Calculated properties

crystal & system & method & highest Hirshfeld spin population among the individual methoxo ligands & Hirshfeld spin population on the dimethylamine ligand \\
\hline
gaseous Ti(OMe)4(NHMe2)⁻ & doublet, anion of: (dimethylamine)tetramethoxotitanium & ωB97X-D3(BJ) & 0.04 & 0.02 \\